Computed values

Crystal; Case; Method; Remark; Result
B2H6/a-Al2O3 with 7.2 surface OH groups per nm²; intact molecule, surface coverage 0.90 nm^-2; rev-vdW-DF2//r2SCAN+rVV10; "not checked against measurements; one small patch, and a learned potential made the glass; the surface is metastable, as it has a lower form; at best metastable, as a reacted form is lower in r2SCAN+rVV10"; binding energy to the surface (negative if bound) -0.45 eV
SF6 adsorbed on bare AlN(10-10); coverage 1.08 per nm², intact; ωB97M-V//r2SCAN+rVV10; "not checked against measurements; at best metastable, as a reacted form is lower in r2SCAN+rVV10"; binding energy to the surface (negative if bound) -0.41 eV
adsorbed Al(Me-amd)Cl2 on IrAl(110) with Al/Ir termination; Me-amd: N,N'-dimethylacetamidinate; r2SCAN+rVV10//rev-vdW-DF2; the same calculation in rev-vdW-DF2 missed its lab check; "ΔE_ads (negative for stable adsorption) -2.37 eV; E_form (ref. Al(s), CH4(g), NH3(g), HCl(g), H2(g)) -0.98 eV"
bis(1-dimethylamino-2-methyl-2-propoxo)nickel adsorbed on bare Cu(111); intact molecule, surface coverage 0.67 nm^-2; r2SCAN+rVV10; "this method missed its lab check; partly dissociated, with a bond stretched by over 18%"; binding energy to the surface (negative if bound) -1.79 eV